We ran r2SCAN+U on GaCrWO$_6$ (space group P321) and found that its formation energy is -2.2 eV per atom.
When LuCdAl (space group P6$_3$mc) (non-spin-polarized) is calculated with r2SCAN, the formation energy is -0.4 eV per atom.